r2SCAN+rVV10 predicts that the reaction O-H* + ZnEt2 → O-ZnEt* + C2H6 (ZnEt2 = diethylzinc) at a full inhibitor layer of (dimethylamino)trimethylsilane (bound by SiMe3(NMe2) + H* → SiC3H9* + C2H7N; 2.8 per nm²), less one molecule per cell, on amorphous SiO₂ with 4.1×10¹⁴ OH/cm² (1.45 nm² of surface per supercell) (remark: not checked against measurements; one patch of a glass that a learned potential made; the slab has a lower form) has a transition-state energy relative to the separated reactants of 0.16 eV, an activation barrier relative to the adsorbed state of 0.94 eV, a ΔE_r for forming the adsorbed products from the non-interacting reactants of -1.70 eV and a reaction energy from the separated reactants to the separated products of -1.35 eV.